DFT results

According to r2SCAN, the (10-10) surface of Zr5Al3C (P63/mcm) has a WF of 4.59 eV.

According to r²SCAN+rVV10, the (10-12) surface of lanthanum yttrium oxide (La2YO3) (P-3m1, No. 164) has a WF of 2.67 eV.

At the r2SCAN level, a (100)-oriented Al4GeC4 surface (Pnnm, No. 58) shows a WF of 4.10 eV.

According to PBEsol, the (041) surface of Sr-Ni-Cu compound Sr3NiCu2 (Cmcm, No. 63) (spin-unpolarized) has a WF of 2.51 eV.

At the r2SCAN level, the (0001) surface of Ir-Pt compound Ir5Pt2 (R-3m, No. 166) shows a WF of 5.55 eV.

At the r2SCAN level, a (211)-oriented B2 InRh surface shows a WF of 4.50 eV.

At the r²SCAN+rVV10 level, the (111) surface of scandium nickel germanide (Sc2NiGe6) (C2/m, No. 12) (spin-unpolarized) shows a WF of 4.51 eV.

According to r2SCAN, a (130)-oriented TiGeSi surface (Cmcm, No. 63) has a WF of 4.26 eV.

According to r²SCAN+rVV10, the (0001) surface of sodium lanthanum telluride (NaLa3Te4) (P6_3/mmc, No. 194) has a WF of 2.19 eV.

According to r2SCAN, the (10-10) surface of hexagonal ZrP (P63/mmc) has a WF of 4.05 eV.

According to r2SCAN, the (211) surface of cobalt aluminum silicide (Co2AlSi3) (Pn-3m, No. 224) (spin-unpolarized) has a WF of 4.50 eV.

At the r2SCAN level, the (0001) surface of MgW2N4 (R-3m) shows a WF of 7.02 eV.

According to r²SCAN+rVV10, the (010) surface of LaReB4 (Pbam) has a WF of 3.31 eV.

According to r2SCAN, the (211) surface of cobalt silicide (Co8Si) (I4/mmm, No. 139) has a WF of 4.43 eV.

At the r2SCAN level, the (100) surface of Mg-Hf-Pt-Zn compound MgHfPtZn (F-43m, No. 216) shows a WF of 3.48 eV.

At the r²SCAN+rVV10 level, the (101) surface of hafnium niobium selenide (HfNb3Se2) (C2/m, No. 12) shows a WF of 3.89 eV.

According to r2SCAN, a (061)-oriented titanium disilicide surface (Cmmm, No. 65) has a WF of 4.47 eV. In the lab, TiSi2 (Fddd) shows a work function of 3.95 eV.

At the r2SCAN level, the (100) surface of SrCuGa (P213) shows a WF of 3.01 eV.

According to r2SCAN, the (010) surface of Ni-Sn compound NiSn (C2/m, No. 12) (spin-unpolarized) has a WF of 4.58 eV.

According to PBEsol, the (001) surface of Zr-Ir-Pt compound ZrIrPt2 (P4/mmm, No. 123) has a WF of 4.72 eV.

According to r2SCAN, the (21-30) surface of Mg-Au-Ga compound MgAu2Ga (P6_3/mmc, No. 194) has a WF of 4.39 eV.

At the r2SCAN level, the (201) surface of La-Ga compound LaGa6 (P4/nbm, No. 125) shows a WF of 4.06 eV.

At the r2SCAN level, the (11-20) surface of hafnium antimonide (Hf5Sb3) (P6_3/mcm, No. 193) shows a WF of 4.32 eV.

At the r2SCAN level, the (100) surface of Nd5NiBi2 (Pbam) shows a WF of 2.94 eV.